Simulation summary

Q: What does r²SCAN + spin-orbit coupling give for hexagonal CrBeLa3S7 [P6_3]?
A: The orbital moment μ_L of Cr for spins parallel to the c axis is -0.013 μB and the Cr orbital magnetic moment (spin quantization axis along a) is -0.014 μB.

Task: estimate the DFT (r2SCAN) result for monoclinic GaAuNb [P2_1/m].
Answer: EFG V_zz (Au) 3.33 ×10²¹ V/m² and asymmetry parameter of the electric field gradient at Au 0.06

Task: estimate the DFT (r2SCAN) result for a random alloy of Ga0.5Fe0.5N [F-43m].
Answer: spin magnetisation per atom 0.00 μ_B/atom

Q: What does GW (G0W0 from r²SCAN) give for tetragonal GaCd2CuSe4 [I-42m]?
A: The calculated E_g^dir is 1.35 eV, the calculated E_g (with SOC) is 1.31 eV and the calculated E_g^dir (with SOC) is 1.31 eV.

Q: What does r²SCAN + spin-orbit coupling give for monoclinic AuMnBr6 [C2/m]?
A: The orbital moment per Mn atom for M ∥ [0.01 1 −0.08] is 0.044 μB and the orbital moment per Mn atom for M ∥ [0.14 0.06 1] is 0.041 μB.

Q: What does r²SCAN+U+rVV10 give for Rb3Hg2MnCl9 [P-3m1]?
A: The EFG V_zz (Hg) is -0.41 ×10²¹ V/m², the asymmetry parameter of the electric field gradient at Hg is 0.38, the magnitude of C_Q(Hg) is 3.80 MHz and the highest Hg NQR frequency is 1.94 MHz.

Task: estimate the r²SCAN+rVV10 result for Sr5Bi2As [Pnma].
Answer: energy above the convex hull 0.0 meV/atom, E_coh 3.42 eV/atom, mass density 5.41 g/cm³ and ΔH_f (incl. SOC) -1.172 eV/atom

Task: estimate the DFT (r2SCAN) result for recoil-free γ-ray resonance absorption by iridium-193 in orthorhombic IrBi2YO8 [Cmmm].
Answer: Ir isomer shift relative to Ir metal 0.05 mm/s, quadrupole splitting ΔE_Q of Ir 1.00 mm/s, EFG V_zz (Ir) 6.47 ×10²¹ V/m² and asymmetry parameter of the electric field gradient at Ir 0.13

Q: What does r²SCAN + spin-orbit coupling give for tetragonal In2ZnRh4Ni [P4/mmm]?
A: The MAE density is -0.052 MJ/m³ and the magnetic anisotropy ΔE is -0.038 meV per magnetic atom.

Task: estimate the DFT (r2SCAN) result for recoil-free γ-ray resonance absorption by iridium-193 in orthorhombic Ir2RhLa5 [Cmcm].
Answer: quadrupole splitting ΔE_Q of Ir -1.25 mm/s, EFG V_zz (Ir) -8.10 ×10²¹ V/m² and asymmetry parameter of the electric field gradient at Ir 0.14

Task: estimate the HSE06 + spin-orbit coupling result for conduction-band electrons in 57R-SiC [R3m].
Answer: peak relaxation-time-normalized power factor at 600 K 28 ×10¹⁰ W/(m K² s) and peak relaxation-time-normalized power factor at 900 K 51 ×10¹⁰ W/(m K² s)

Task: estimate the r²SCAN with HSE06 band edges result for a Ge atom occupying a B lattice site in cubic BN [F-43m] (in the growth that favours it most) (remark: further charges may be stable).
Answer: defect formation energy of the +1 charge state for E_F at the valence band edge 1.71 eV

Q: What does DFT (r2SCAN) give for orthorhombic NbCa5N4F2 [Amm2]?
A: The hole effective mass along the c axis is 0.96 m_0, the b-axis hole effective mass is 2.1 m_0 and the a-axis hole effective mass is 4.1 m_0.

Task: estimate the DFT (r2SCAN) result for the 193Ir Mössbauer spectrum of IrPdSb [P21/m].
Answer: quadrupole splitting ΔE_Q of Ir 1.11 mm/s, EFG V_zz (Ir) 7.18 ×10²¹ V/m² and asymmetry parameter of the electric field gradient at Ir 0.16

Task: estimate the GW (G0W0 from HSE06) result for Cu3AsO4 [I-42m].
Answer: calculated E_gap 1.13 eV

Task: estimate the DFT (r2SCAN) result for Yb on InAlP2(001).
Answer: interfacial energy -2.72 J m-2

Task: estimate the hybrid DFT (HSE06) result for trigonal YAg2Cs3F9 [P-3m1].
Answer: calculated E_gap 0.33 eV

Task: estimate the r²SCAN + spin-orbit coupling result for tetragonal Au2PdFe [P4/mmm].
Answer: orbital moment μ_L of Fe for spins parallel to the c axis 0.038 μB, orbital moment μ_L of Pd for spins parallel to the c axis 0.012 μB, Fe orbital magnetic moment (spin quantization axis along [110]) 0.001 μB and Pd orbital magnetic moment (spin quantization axis along [110]) 0.001 μB

Q: What does r²SCAN + spin-orbit coupling give for NiIr3 [R-3m]?
A: The MAE density is 2.59 MJ/m³ and the magnetic anisotropy ΔE is 0.87 meV per magnetic atom.

Q: What does DFT (r2SCAN) give for recoil-free γ-ray resonance absorption by gold-197 in hexagonal GaAuMn4C2 [P-6m2]?
A: The quadrupole splitting ΔE_Q of Au is -1.84 mm/s, the EFG V_zz (Au) is -17.3 ×10²¹ V/m² and the asymmetry parameter of the electric field gradient at Au is 0.00.

Task: estimate the G0W0 from HSE06 result for triclinic CuCsS6 [P-1] (on the r2SCAN+rVV10 structure).
Answer: calculated E_g^dir 2.70 eV
Experimentally, it has a band gap of 2.2 eV.

Task: estimate the DFT (r2SCAN) result for tetragonal ordered Cd0.2Zn0.8Se [I-4m2].
Answer: square root of the c-axis mean-square displacement (MSD) of Cd at 298 K 0.127 Å, u_rms of Cd perpendicular to c at 298 K 0.134 Å, square root of the c-axis mean-square displacement (MSD) of Zn at 298 K 0.121 Å, u_rms of Zn perpendicular to c at 298 K 0.116 Å, square root of the c-axis mean-square displacement (MSD) of Se at 298 K 0.106 Å and u_rms of Se perpendicular to c at 298 K 0.103 Å

Q: What does DFT (r2SCAN) give for orthorhombic Al5Ir6Mg [Immm]?
A: The lowest-energy plasmon is 19.91 eV and the width of the hyperbolic frequency range is 0.00 eV.

Task: estimate the DFT (r2SCAN) result for orthorhombic HgRhLa [Cmcm].
Answer: EFG V_zz (Hg) -27.1 ×10²¹ V/m², asymmetry parameter of the electric field gradient at Hg 0.05, magnitude of C_Q(Hg) 254 MHz and highest Hg NQR frequency 127 MHz